We ran DFT (PBEsol) on a cubic FeRhCoGa(1 1 0) slab (F-43m) (thickness t = 6.2 Å) and found that its calculated Eg is 0.00 eV.
We ran HSE06 hybrid DFT on a trigonal Mo3MnGa2C2(11-20) slab (P3m1) (thickness t = 6.0 Å) and found that its calculated Eg is 0.00 eV.
We ran HSE12s on a 2D form of rhombohedral Zr3NbS8 (R-3m) (1-layer) and found that its calculated Eg is 0.00 eV.
We ran DFT-LDA on a cubic CrFeSi(1 1 0) slab (F-43m) (thickness t = 16.8 Å) and found that its calculated Eg is 0.00 eV.
When a trigonal Th2N2Se(11-20) slab (P-3m1) (thickness t = 6.0 Å) is calculated with HSE06 hybrid DFT, the calculated Eg is 2.17 eV.
In experiments on AgGaO2 (Pna21), the band gap is 2.1 eV (β). When AgGaO2 (Pna21) is calculated with DFT (PBEsol), the calculated Eg is 0.23 eV.
We ran r2SCAN meta-GGA on monoclinic AlInGa2P3Sb (Pm) (remark: doubtful: the gap is so narrow that the bands may be crossed or inverted) and found that its calculated Eg is 0.13 eV.
When monoclinic LaScH2I4 (C2/m) is calculated with B3LYP, the calculated Eg is 3.68 eV.
When monoclinic Li4Ba2Cd4SiGe3 (Cm) is calculated with r2SCAN meta-GGA, the calculated Eg is 0.00 eV.
When orthorhombic Nb5CoRu5Pt (Imm2) is calculated with r2SCAN meta-GGA, the calculated Eg is 0.00 eV.
When a L12 VRh3(3 1 1) slab (thickness t = 5.7 Å) is calculated with HSE12s, the calculated Eg is 0.00 eV.
We ran HSE06 hybrid DFT on Ca3Hf2SnN6 (C2/m) and found that its calculated Eg is 2.18 eV.